{"formula": "periodic anatase TiO2/GeO2 (100) heterostructure", "case": "alternating layers 1 and 1 cation planes thick, mechanically free", "xc": "DFT (LDA)", "remark": "not checked against measurements", "energy relative to 0.5 anatase TiO2 + 0.5 rutile GeO2 [meV per formula unit]": 161.6}